free-standing (100) slab of tetragonal (P42/nmc) HfO2 with 8 cation layers, reference cell for hkl: 3.6 × 3.6 × 5.2 Å, adsorbate loading per face: 1 NH3 per 37 Å² / r2SCAN on r2SCAN+rVV10 geometries (remark: not checked against measurements; it may have no barrier to the lower form; rough, as the bare film leaves this phase; only metastable) / ΔE per adsorbed NH3 with respect to the clean film (negative when adsorption is favored): -0.728 eV
α-quartz silica (P3221), Zn_Si, most favourable atomic arrangement for each defect charge / HSE06 (remark: depends on the cell's size; not checked against measurements) / relaxation volume in charge state 0: 28.7 Å3 / strain derivative of the formation energy in charge state 0 under tensile biaxial strain in the (001) plane: -154 meV/% / dE_f/dε for uniaxial stress ∥ [100] (ε > 0 in tension, q = 0, min. over orientations): -119 meV/% / strain derivative of the defect formation energy for uniaxial stress along [100] (tensile strain positive), charge state 0, maximum over defect orientations: -15 meV/%
amorphous InGaZnO4, O atom (bonded to 1 In and 2 Ga; 2.82 Å from the defect) at an O vacancy holding one H (charge -1; as H on metal; the missing O was bonded to 3 In and 1 Zn; nearest metals In at 2.1 Å, Zn at 2.3 Å, In at 2.5 Å, In at 2.8 Å and Ga at 3.0 Å) / HSE06 on r2SCAN geometries (remark: such values missed their lab check; a learned potential made the glass; it may ionize in a larger cell; metals trap two of the electrons, and in HSE06 such forms are almost never as stable as charge +1; includes a lasting rearrangement of the glass) / ¹⁷O quadrupole coupling C_Q (eQV_zz/h): 4.73 MHz
surface reaction CCHCHCHCCHO* + O* ⟶ CCCHCHCCHO* + OH* on the Mo(111) slab / RPBE//rev-vdW-DF2 / ETS − EIS, with the reactants adsorbed separately as the initial state: 0.97 eV